compound	system	theory	remark	transition level above valence band of amorphous In3GaZn2O8 (+2/0) [eV]
interstitial nitrogen near the interface between amorphous HfO₂ and the underlying amorphous In₃GaZn₂O₈	0.6 Å into the amorphous In3GaZn2O8 from interface 2, bonded to 2 O at charge +3, bonded to 2 Hf + 1 In + 1 O at charge -1	HISS	one site in one model; a metastable level in HSE06; the glass itself may hold the carrier; includes a wider rearrangement of the stack; not converged with the cell's size; the same calculation in HSE06 missed its lab check	2.52